Crystal	System	Method	Remark	Residual energy change ΔE (relaxed slab and departed species at rest minus unperturbed slab and free projectile) [eV]
Si(100)-(2×1), with one Br on each dimer atom	one impact of a neutral 50 eV Ar atom, incident along the normal, aimed at a point 0.1 Å from the highest Si atom, on a line that passes 0.77 Å from Br 2.1 Å above the top and 0.10 Å from Si at the top, slab at 0 K	r2SCAN	not checked against measurements; not converged with the k-mesh; one trajectory, not a mean	13.50